Calculated properties

N12 gives a (001)-oriented surface of ordered Cd0.8Hg0.2O [I4/m, #87] (7.1 Å thick film) a calculated band gap of 0.00 eV.

HSE06 predicts that Te substituting for O in wurtzite ZnO [P63mc] (1 in 24) has a calculated width of the largest electronic gap close to E_F of 1.813 eV and a calculated ε(lowest unoccupied) − ε(highest occupied) of 1.813 eV. As measured, undoped ZnO (P63mc) has a band gap of 3.2 eV (bulk).

rVV10 gives a neutral Mo vacancy (site 3 of 3) in WMo3N2 [P-4m2] (24-atom cell) a density of states within about 0.4 eV of the Fermi energy of 0.561 states/eV per atom.

PET-OMat-S (machine-learned potential) gives NbNi3 [R-3m, #166] (remark: without LO-TO splitting) an ω_max(Γ) of 263 1/cm.

HSE06 gives MgLaCu2Si2 [C2/m, #12] a density of states within about 0.4 eV of the Fermi energy of 0.294 states/eV per atom.

PET-OMAD-S (machine-learned potential) gives K2NaBi [P63/mmc] a ΔE_f of -0.41 eV per atom.

r2SCAN gives Zr2Sn [I4/mcm] a volume of 22.9 A^3/atom.

HSE03 predicts that a substitutional In impurity at the Pd site (3-fold site) in Sr2Pd4As3 [I-4m2, #119] (substituted fraction x = 1/20) has a density of states within about 0.4 eV of the Fermi energy of 0.278 states/eV per atom.

PBEsol predicts that the (010) surface of Fe2C [Pbcm] (7.3 Å film) has a net spin moment of 1.01 μB/atom.

HSE06 gives a substitutional Ag impurity at the Ir site in CaIrPtSi2 [Cmme, #67] (substituted fraction x = 1/6) (remark: doubtful) an energy of substitution of 2.53 eV.

N12-SX predicts that a (11-20)-oriented surface of MgCd2HgTe4 [P3m1, #156] (11.5 Å thick film) has an ionization potential (IP) of 5.53 eV.

r2SCAN gives M'-LuTaO4 [P2/c] a calculated width of the largest electronic gap close to E_F of 4.537 eV and a calculated ε(lowest unoccupied) − ε(highest occupied) of 4.537 eV.

LDA gives a 2D sheet of ZrPtSe2Te2 [Cm, #8] (1 layer thick) (remark: doubtful) an electron affinity of 4.91 eV.

PBEsol gives a substitutional Ti impurity at the Cr site (8-fold site) in Cr4VTe8 [P-3m1, #164] (substituted fraction x = 1/8) a density of states within about 0.4 eV of the Fermi energy of 0.530 states/eV per atom, a spin polarization near the Fermi level of 55.38 %, a total spin moment m_s of the cell of 22.92 μB and a largest local magnetic moment (spin contribution) of 2.962 μB.

HSE06 predicts that a (010)-oriented surface of PbCl2-type europium(II) chloride (6.6 Å thick film) has a net spin moment of 2.33 μB/atom.

BLYP gives the (100) surface of Pt7Ag5 [P2/m] (11.9 Å film) a density of states within about 0.2 eV of the Fermi energy of 0.877 states/eV per atom.

r2SCAN predicts that a neutral N vacancy (next to 1 Al and 3 Ga) in GaAl2N2P [P3m1] (24-atom cell) has a density of states within about 0.4 eV of the Fermi energy of 0.153 states/eV per atom.

r2SCAN gives La3Ag3In [P-1, #2] a unit cell dimension a of 4.613 angstrom, a lattice parameter b of 6.105 angstrom and a c-axis lattice parameter of 15.30 angstrom.

r2SCAN gives P substituting for S (site 4 of 4) in MgPb6S7 [P-1] (1 in 14) a unit cell dimension a of 5.922 angstrom, a lattice parameter b of 7.208 angstrom, a c-axis lattice parameter of 9.249 angstrom, a mean distance between the dopant and its 6 nearest neighbours of 2.824 angstrom and a relative variation of the volume per atom of -0.713 %.

r2SCAN predicts that a neutral N-on-C antisite (site 2 of 2) in Ti8C3N5 [P-1] (32-atom cell, from the pure elements) has a defect formation energy of -1.64 eV.

LDA gives a neutral In vacancy (site 5 of 7) in In7GaP7As [Pm] (32-atom cell) a largest local magnetic moment (spin contribution) of 0.222 μB.

PBEsol predicts that a (11-20)-oriented surface of CsIBr2 (cesium dibromoiodide) [R-3m, #166] (16.1 Å thick film) has an electron affinity of 4.02 eV.

HSE12s predicts that LaTiO3 (lanthanum titanium trioxide) [R-3c, #167] has a density of states within about 0.4 eV of the Fermi energy of 0.369 states/eV per atom.

HSE12s gives Nb9Pd25Au2 [Cm, #8] (pair in the close arrangement) (remark: doubtful: it includes the strain energy of another functional's geometry) an energy of the pair relative to the two isolated defects of 0.093 eV.

PBEsol predicts that K3HSe2O8 (tripotassium hydrogen diselenate) [C2/m, #12] has a frequency of the highest optical mode at Γ in the computed cell of 1537 1/cm.

PET-OMat-S (machine-learned potential) gives ZrAu2Al2 [P4/nmm, #129] a bulk modulus B of 120 GPa.

r2SCAN predicts that a neutral N interstitial in Ca3Ag2Al9 [C2/m] (28-atom cell, from the pure elements) has a defect formation energy of -1.09 eV.

PBEsol gives CrMn2Al [P4/mmm, #123] a bulk modulus B of 221 GPa.

PBEsol predicts that a (001)-cut slab of MgIn8 (ca. 10 Å thick) has a unit cell dimension a of 9.492 angstrom, a mean NN distance of 3.154 angstrom and a vertical distance between the top and bottom atoms of 7.394 angstrom.

LDA gives a (010)-oriented surface of HfSiC2 [Pmc21, #26] (12.4 Å thick film) a calculated smallest direct gap of 0.266 eV.

r2SCAN gives a (11-20)-oriented surface of CdZn4SeTe4 [R3m, #160] (8.6 Å thick film) an electron affinity of 3.46 eV.

r2SCAN+rVV10 predicts that NbTi2Te6 [C2/m, #12] has a density of states within about 0.4 eV of the Fermi energy of 0.546 states/eV per atom.